Simulation summary

- NbS2 (space group P-6m2), under an applied pressure of 4 GPa: r2SCAN+D3(BJ) volume change -7.571 %
- Co2NbMoSi4 (space group P-4m2): WC density of electronic states g(E) within roughly 0.2 eV on either side of the Fermi level 0.873 states/eV per atom
- AlB2N2Sb (space group P3m1): rSCAN density of electronic states g(E) within roughly 0.2 eV on either side of the Fermi level 0.144 states/eV per atom
- InSc2P (space group R-3m): GAM atomic volume 22.1 Å^3/atom
- CuAu3 (space group Pmmn), (001) in-plane biaxial strain of +1.6%, no out-of-plane cell relaxation: PBEsol density of electronic states g(E) within roughly 0.2 eV on either side of the Fermi level 0.322 states/eV per atom, E(ε) − E(0) 8.957 meV/atom, mean in-plane normal stress in the tension-positive convention 5.230 GPa
- Pd4Co3Fe8Mn (space group P4mm): HSE12s (remark: doubtful: it relaxed to a cell whose proportions differ from the given one's by over 8%) computed band gap 0.00 eV
- ordered Cs0.25Rb0.75GdS2 (space group R-3m), at the lattice parameters of CsRb3Gd4Se8: HSE12 elastic constant C44 12.86 GPa, largest single-site spin moment (m_max) 7.032 μ_B, ν (Hill average) 0.197, longitudinal wave velocity of the polycrystalline aggregate 3.515 km s⁻¹, S-wave velocity of the polycrystalline material 2.159 km s⁻¹, elastic-constant Debye temperature TD 223.5 K
- CoNb (space group Pmma): r2SCAN atomic volume 13.9 Å^3/atom
- In2Si2O7 (space group C2/m), -1% uniaxial strain along [001]: PBEsol static εr 9.4
- NiZrGe4 (space group P4/mmm): LDA density of electronic states g(E) within roughly 0.2 eV on either side of the Fermi level 0.454 states/eV per atom
- Ru3Pt2Ag (space group Cm), +1% biaxial strain in the (001) plane: r2SCAN atomic volume 14.9 Å^3/atom
- SrAg3Al2 (space group P6/mmm): PBEsol+D3(BJ) atomic volume 19.3 Å^3/atom